DFT results

At the PBEsol level, a neutral Mo-on-Ru antisite (8-fold site) in Mo2Ru4CuAl [R-3m] (32-atom cell) shows a density of states within about 0.4 eV of the Fermi level of 0.488 states/eV per atom.

At the PBEsol level, neutral C_i in orthorhombic RhIrSr6 [Amm2, orthorhombic] (calculated in a cell of 24 atoms) shows a density of states within about 0.4 eV of the Fermi level of 0.668 states/eV per atom.

According to PBEsol, a monoclinic Ni6RhZr2(001) slab [C2/m, monoclinic] (12.0 Å thick film) has a density of states within about 0.2 eV of the Fermi level of 1.205 states/eV per atom.

According to RS-DDH, neutral Sr_i in rhombohedral MoSr3O6 [R-3, rhombohedral] (calculated in a cell of 40 atoms) has a calculated gap between filled and empty levels of 2.487 eV, a net spin moment of the cell of 2 μB and a largest spin moment on one atom of 0.565 μB.

According to B1WC, Sb_Ge in monoclinic KGeH3 [Pm, monoclinic] (1/6 substitution) has a calculated widest gap near the Fermi level of 1.895 eV, a calculated gap between filled and empty levels of 1.038 eV, a net spin moment of the cell of 1 μB and a largest spin moment on one atom of 0.228 μB.

At the PET-MAD-S 1.6 (machine-learned potential) level, a rhombohedral GaV2C(11-20) slab [R-3m, rhombohedral] (8.7 Å thick film) shows a surface energy of 2.73 J/m².

According to HSE06, a monoclinic VNb5(010) slab [C2/m, monoclinic] (13.6 Å thick film) has a density of states within about 0.2 eV of the Fermi level of 1.093 states/eV per atom.

At the r2SCAN level, Te_P (site 1 of 3) in monoclinic Al3Ga4P3Sb4 [Cm, monoclinic] (1/9 substitution) shows a lattice constant a of 7.248 Å, a lattice constant b of 4.186 Å, a lattice constant c of 23.90 Å, a mean distance from the doped site to its 4 nearest neighbours of 2.777 Å and a change in volume per atom of 2.068 %.

According to SevenNet-0 (machine-learned potential), a trigonal SnNiSb2(11-20) slab [P3m1, trigonal] (4.1 Å thick film) has a surface energy of 0.17 J/m².

According to vdW-DF, a monoclinic Ni4Pt5(100) slab [C2/m, monoclinic] (8.0 Å thick film) has a magnetic moment of 0.54 μB per atom.

At the v2-sregTM level, monoclinic ReMoS3Te [Pm, monoclinic] shows a density of states within about 0.4 eV of the Fermi level of 0.429 states/eV per atom.

According to r2SCAN, neutral Hg_Se (site 3 of 4) in rhombohedral Zn5HgSe6 [R3, rhombohedral] (calculated in a cell of 24 atoms) has a calculated widest gap near the Fermi level of 1.347 eV and a calculated gap between filled and empty levels of 0.000 eV.